At the GGA-PBE level, Sn2PbSi (Pmm2) (-0.75% biaxial strain in the (001) plane) shows an average volume per atom of 33.6 Å³/atom.
According to r²SCAN, YSc2N3 (P2/m) has an average volume per atom of 12.6 Å³/atom.